{"compound": "Ni2Ga3", "space_group": "P-3m1, #164", "system": "H at an interstitial site (H_i)", "method": "r²SCAN", "net cell magnetic moment change ΔM for one added H atom [Bohr magnetons]": 0.00}
{"compound": "Ca2Y2O5", "space_group": "Cmcm, #63", "method": "PBE0", "ΔHf [eV per atom]": -3.36}
{"compound": "Rb4TiSiAs4", "space_group": "I222, #23", "method": "r²SCAN+rVV10", "density [g/cm^3]": 3.72, "signed distance to the hull of all other phases (positive above) [meV per atom]": -5, "E_coh per atom [eV per atom]": 3.22}
{"compound": "ordered Hf0.75Ti0.25O2", "space_group": "P-1, #2", "system": "(100)-oriented surface", "method": "r²SCAN", "molecular CH4 adsorption energy (DFT, r2SCAN) [eV]": -0.17}
{"compound": "PtGeTe", "space_group": "P213", "system": "(110) surface", "method": "r²SCAN", "surface energy γ [J m-2]": 1.04}
{"compound": "AcZrO2N", "space_group": "Pna21, #33", "method": "r²SCAN", "magnetic moment [Bohr magnetons per atom]": 0.00}
{"compound": "Ir3CuSn4", "space_group": "Pmn21, #31", "system": "(010)-oriented surface, slab: large", "method": "the study of adsorption in BEEF-vdW (on RPBE's structures)", "standard deviation of the hydrogen adsorption energy over the BEEF-vdW ensemble [eV]": 0.09, "standard deviation of the sulfur adsorption energy over the BEEF-vdW ensemble [eV]": 0.18, "BEEF-vdW error estimate for the adsorption energy of hydrogen relative to that of sulfur [eV]": 0.17}
{"compound": "Mn2InN", "space_group": "P63/mmc, #194", "method": "r²SCAN", "density [g/cm^3]": 6.87, "signed distance to the hull of all other phases (positive above) [meV per atom]": 37, "E_coh per atom [eV per atom]": 3.76, "DOS at EF [per eV per atom]": 0.27}